compound & symmetry & functional & remark & result \\
\hline
ZrNb$_{2}$MoS$_{8}$ & Pmm2 & r2SCAN+D3(BJ) & doubtful: two programs disagree under rVV10 & density of states within about 0.4 eV of the Fermi level 0.388 states/eV per atom \\
PtCu & Pmc2$_{1}$ & CHGNet 0.3.0 (machine-learned potential) & - & volume 14 Å³/atom \\
BaSrTl$_{4}$S$_{4}$ & P2/m & rev-vdW-DF2 & - & electron effective mass 0.31 m_e \\
SrMg$_{3}$Hf$_{2}$Zr$_{2}$Sb$_{8}$ & C2/m & PET-OMat-S (machine-learned potential) & - & volume 27 Å³/atom \\